bare Ru(0001), H2O adsorbed on a full inhibitor layer of octylphosphonic acid (bound by OctPO3H2 → PC8H18O3* + ½ H2; 5.7 per nm²), 1.57 nm² cell, gas at 10 Pa by transition-state theory on r2SCAN+rVV10 (remark: this method missed its lab check on layers' densities and losses; includes a rearrangement of the surface) -> log10 of the equilibrium fractional coverage by the intact molecule, ignoring reactions (250 °C) -4.8
amorphous MoO3 with 4.1 OH per nm² (a model of molybdenum's native oxide), carrying the product of O-H* + MoCl5 → O-MoCl4* + HCl (with that O pulled off the surface), reaction MoOCl4* + H2 → MoHCl4(OH)*, slab cell with a surface area of 1.46 nm² by r2SCAN+rVV10 (remark: not checked against measurements; from a constrained structure, not a true saddle; one patch of a glass that a learned potential made; the precursor's own reaction is doubtful) -> transition-state energy (relative to the separated reactants) 2.12 eV
aminated monoclinic HfO2(001) with 3.8 × 10¹⁴ cm⁻² bridging NH2 and 3.8 × 10¹⁴ cm⁻² bridging OH, reaction Ru(tmm)(CO)3 → Ru(tmm)(CO)2* + CO (Ru(tmm)(CO)3 = tricarbonyl(trimethylenemethane)ruthenium), slab cell with a surface area of 1.06 nm² by rev-vdW-DF2//r2SCAN+rVV10 (remark: r2SCAN+rVV10 missed its lab check on barriers; a lower path may exist; a lower, reacted state exists; the slab has a lower form) -> activation barrier (from the adsorbed state) 1.68 eV
clean W(110), reaction ZrCp(NMe2)3 → C11H22N3Zr* + H* (by C-H scission; ZrCp(NMe2)3 = (cyclopentadienyl)tris(dimethylamido)zirconium) at a full inhibitor layer of (dimethylamino)trimethylsilane (bound by SiMe3(NMe2) → SiC5H14N* + ½ H2; 2.0 per nm²), less one molecule per cell,, surface cell area 1.48 nm², p = 10 Pa by transition-state theory on rev-vdW-DF2//r2SCAN+rVV10 (remark: not checked against measurements; an unconfirmed saddle; assumes that the H is carried off; with estimated vibrations) -> log10 of the net rate per site in s⁻¹, ignoring competing reactions (150 °C) 4.2, log10 of the net rate per site in s⁻¹, ignoring competing reactions (250 °C) 4.1, log10 of the net rate per site in s⁻¹, ignoring competing reactions (350 °C) 4.0
a-SiO2 with an OH site density of 4.1 sites/nm², MoCl5 adsorbed on a full inhibitor layer of phenol (bound by phenol + OH* → C6H5O* + H2O; 4.1 per nm²), surface cell area 1.45 nm², p = 10 Pa by transition-state theory on r2SCAN+rVV10 (remark: not checked against measurements; one patch of a glass that a learned potential made; the slab has a lower form; with estimated vibrations) -> log10 of the equilibrium fractional coverage by the intact molecule, ignoring reactions (400 °C) -8.4
a-Al2O3 with an OH site density of 7.2 sites/nm², MoCl5 adsorbed on a full inhibitor layer of octylphosphonic acid (bound by OctPO3H2 → OctPO3H2*; 4.5 per nm²), surface cell area 1.11 nm², p = 10 Pa by transition-state theory on HSE06-D3(BJ)//r2SCAN+rVV10 (remark: not checked against measurements; one patch of a glass that a learned potential made; the reference layer relaxed to a lower form; the slab has a lower form; with estimated vibrations) -> log10 of the equilibrium fractional coverage by the intact molecule, ignoring reactions (400 °C) -9.7
pristine NiAl(110), MoO2Cl2 adsorbed on a full inhibitor layer of aniline (bound by aniline → C6H6N* + ½ H2; 4.3 per nm²), less one molecule per cell,, slab cell with a surface area of 0.92 nm² by transition-state theory on r2SCAN+rVV10 (remark: not checked against measurements; with estimated vibrations) -> Arrhenius activation energy of molecular desorption (400 °C) 2.29 eV, log10 of the prefactor of molecular desorption in s⁻¹ (400 °C) 18.4, log10 of the rate constant of molecular desorption in s⁻¹ (250 °C) -3.7, log10 of the rate constant of molecular desorption in s⁻¹ (400 °C) 1.3, log10 of the rate constant of molecular desorption in s⁻¹ (550 °C) 4.4
bare TiN(100), tricarbonyl(cycloheptatriene)molybdenum adsorbed on a full inhibitor layer of bis(dimethylamino)dimethylsilane (bound by SiMe2(NMe2)2 → SiC4H12N* + C2H6N*; 1.1 per nm²), less one molecule per cell,, 1.78 nm² cell by transition-state theory on rev-vdW-DF2//r2SCAN+rVV10 (remark: not checked against measurements; with estimated vibrations) -> Arrhenius activation energy of molecular desorption (250 °C) 1.62 eV, log10 of the rate constant of molecular desorption in s⁻¹ (150 °C) 0.9, log10 of the rate constant of molecular desorption in s⁻¹ (250 °C) 4.6, log10 of the rate constant of molecular desorption in s⁻¹ (350 °C) 7.1